Computed values

* Si: the Si(001) surface with 1 Cl, 3 Ge and 2 Si added, structure 266dbf: PBEsol E − E_initial -1.46 eV